We ran LAK ΔSCF on r2SCAN geometries on a Zn atom (neighbours O at 1.88, 1.88, 1.95 and 2.03 Å; nearest metal In at 2.96 Å; 3.88 Å from the defect) at interstitial H (charge +1; as a hydroxyl; nearest metals Zn at 2.4 Å, In at 2.6 Å, In at 2.7 Å, Ga at 2.9 Å and In at 3.4 Å) in low-density amorphous structure of InGaZnO4 at 5.53 grams per cubic centimetre (remark: not checked against measurements; a learned potential made the glass; includes a lasting rearrangement of the glass; without the cell's charged background, about 0.2 eV higher per unit of positive charge) and found that its E_B(Zn 2p) − ⟨E_B(Zn 2p, defect-free film)⟩ is -0.29 eV. We ran PBEsol on the band of the O-H stretch of weakly hydrogen-bonded OH bonded to Si (one mode per cell) at the reacting site before the step O-H* + RuCp2 → O-Ru(C5H5)* + CpH on α-cristobalite SiO2(101) with 4.9 single silanols per nm² (1.6 nm² cell) (remark: not checked against measurements; rough, from few k-points) and found that its IR band intensity per simulation cell (sum over both field directions parallel to the surface) is 540 km/mol. When polar Pca2₁ orthorhombic HfO2 (single-domain (001) epitaxial film at +2% in-plane biaxial strain, 1 ∥ long axis, 3 ∥ polarization defined relative to the fluorite phase) is calculated with LDA (remark: not checked against measurements), the clamped-film piezoelectric coefficient d33,f along the film normal is -5.54 pm/V. When substitutional Ca on the Ru site at the (111) intrinsic stacking fault in cubic Ru [Fm-3m] is calculated with r2SCAN (VASP) (remark: not checked against measurements; the reference site may not be converged), the ΔE_seg (site adjacent to the fault plane, nearest position, negative = segregation favored) is 0.848 eV and the ΔE_seg (most favorable site near the fault, negative = segregation favored) is -0.131 eV.